Computed values

compound & space group & case & method & remark & net spin on the atom (in its Voronoi cell) [electrons] & net s spin on the atom (in its PAW sphere) [electrons] & net p spin on the atom (in its PAW sphere) [electrons] & net d spin on the atom (in its PAW sphere) [electrons] \\
\hline
diamond cubic Si & Fd-3m & Se on Si's site next to Se on Si's site, charge +1, spin 1/2, about D3d symmetry, nucleus: Si with 3 Si at 2.32 to 2.35 Å and 1 Se at 2.40 Å, with the most spin, mean of 6 alike & HSE06 & probably depends on the cell's size; sensitive to the k-mesh & 0.054 & 0.002 & 0.017 & 0.001 \\